Calculated properties

Q: What does GGA-PBEsol give for diffusion of the Co vacancy along the coincidence interface of B20 CoSi(001) with Ti(0001) (coincidence lattice with 6:15 surface cells, θ = 0°, ε(Ti) = 3.4%, -0.5%) (remark: the same calculation in r2SCAN missed its lab check; an idealized interface; metastable, as the host can rebuild around the defect; not relaxed in its magnetic state; the saddle's electronic state is unsure; the interface was relaxed in a higher electronic state)?
A: The minimum migration barrier over directions, relative to the bulk value is -0.69 eV and the migration barrier in the easiest direction minus the bulk's, plus the segregation energy is -1.10 eV.